According to r2SCAN, orthorhombic AgHf₂TeO₈ (Cmmm, #65) has an Ag-projected spin moment magnitude from a calculation with spin-orbit coupling of 0.44 μ_B.